Calculated properties

DFT (PBEsol) run on (11-20) CoNiAs₂ surface in P-3m1, no. 164, slab thickness = 3.6 Å finished: E_vac − EF = 4.83 eV
DFT (r2SCAN) run on Cs2RbAgF6 in Fm-3m, neutral Ag vacancy, 40-atom cell (remark: doubtful: the average over energy may be far from the value at the Fermi level itself, and can even change the other way) finished: mean density of states in a window of roughly ±0.4 eV centred on EF = 0.646 states/eV per atom
SCAN run on Ga5AlN6 in P31m, neutral Al interstitial, 36-atom cell finished: net μ_spin per cell = 0.938 Bohr magnetons, largest atomic spin magnetic moment = 0.205 Bohr magnetons
PET-MAD-S 1.6 (machine-learned potential) run on CaHfIrZn in F-43m, no. 216 finished: formation energy per atom = -0.38 eV/atom